We ran PBEsol on Re3Ge [I4/mmm] (on the lattice of Mn3Ge) and found that its average nearest-neighbor distance is 2.533 Å and its average distance from the Re site to its 12 nearest neighbors is 2.554 Å.
We ran PBEsol on Ni5Co4Mo3 [P4/mmm, No. 123] (in the Fe3Co4Ni5 lattice) and found that its average nearest-neighbor distance is 2.455 Å and its average distance from the Mo site to its 12 nearest neighbors is 2.471 Å.
We ran r2SCAN on Cd3P2O8 [P-1, No. 2] (in the Cu3P2O8 lattice) and found that its average nearest-neighbor distance is 1.646 Å and its average distance from the Cd site to its 4 nearest neighbors is 2.200 Å.
We ran PBEsol on BiTh [R-3m, No. 166] (uniaxial [0001] strain of +2%, laterally clamped) and found that its average nearest-neighbor distance is 3.399 Å, its d_min(Bi–first shell) is 3.399 Å and its maximum first-shell Bi–neighbour separation r_max is 3.627 Å.
We ran r2SCAN on Sn4SSeTe2 [P4/mmm, No. 123] (in the Ge4SSeTe2 lattice) and found that its average nearest-neighbor distance is 2.849 Å and its average distance from the Sn site to its 6 nearest neighbors is 2.881 Å.
We ran r2SCAN on Ga3FeSc3Ge2 [P-62m, No. 189] (+2% (10-10) biaxial strain, out-of-plane dimension fixed) and found that its average nearest-neighbor distance is 2.603 Å, its d_min(Ga–first shell) is 2.541 Å and its maximum first-shell Ga–neighbour separation r_max is 2.690 Å.
We ran r2SCAN on Rh6TiHf [P4/mmm, No. 123] (+2.4% (001) biaxial strain, out-of-plane dimension fixed) and found that its average nearest-neighbor distance is 2.747 Å, its d_min(Hf–first shell) is 2.807 Å and its maximum first-shell Hf–neighbour separation r_max is 2.808 Å.
When a two-dimensional crystal of Ge2S3Te (under an in-plane biaxial strain of -0.8%) is calculated with r2SCAN, the average nearest-neighbor distance is 2.451 Å, the vertical distance between the top and bottom atoms is 3.832 Å, the d_min(Te–first shell) is 2.747 Å and the maximum first-shell Te–neighbour separation r_max is 2.824 Å.
When TiSiO4 [I4_1/a, No. 88] (uniaxial [110] strain of +4.5%, laterally clamped) is calculated with r2SCAN, the average nearest-neighbor distance is 1.725 Å, the d_min(Si–first shell) is 1.667 Å and the maximum first-shell Si–neighbour separation r_max is 1.681 Å.
When Fe2Co7Pt3 [Cm] (on the lattice of Fe2Co7Ni3) is calculated with PBEsol, the average nearest-neighbor distance is 2.356 Å and the average distance from the Pt site to its 12 nearest neighbors is 2.518 Å.
When Zn3FeO4 [Amm2, No. 38] (120° magnetic spiral) is calculated with PBEsol, the average nearest-neighbor distance is 1.952 Å.
When CdO [Pnma, No. 62] (in the HgO lattice) is calculated with rev-vdW-DF2 (remark: doubtful), the average nearest-neighbor distance is 2.149 Å and the average distance from the Cd site to its 2 nearest neighbors is 2.158 Å.
When NbFeBiSrO6 [R3, No. 146] (-2.25% (0001) biaxial strain, out-of-plane dimension fixed) is calculated with r2SCAN, the average nearest-neighbor distance is 2.050 Å, the d_min(O–first shell) is 1.907 Å and the maximum first-shell O–neighbour separation r_max is 2.127 Å.
When Ru2SrBaO6 [Imm2, No. 44] (uniaxial [001] strain of +1.5%, laterally clamped) is calculated with r2SCAN, the average nearest-neighbor distance is 2.128 Å, the d_min(Sr–first shell) is 2.584 Å and the maximum first-shell Sr–neighbour separation r_max is 3.157 Å.
We ran r2SCAN on Sr2CuWO6 [I4/m] (+1.5% biaxial strain in the (100) plane, other dimensions held) and found that its average nearest-neighbor distance is 2.084 Å, its d_min(Sr–first shell) is 2.672 Å and its maximum first-shell Sr–neighbour separation r_max is 2.745 Å.
We ran r2SCAN on Pb3SnSe2Te2 [P4/mmm] (+1.5% uniaxial strain along [110], other dimensions held) and found that its average nearest-neighbor distance is 3.143 Å, its d_min(Te–first shell) is 3.156 Å and its maximum first-shell Te–neighbour separation r_max is 3.203 Å.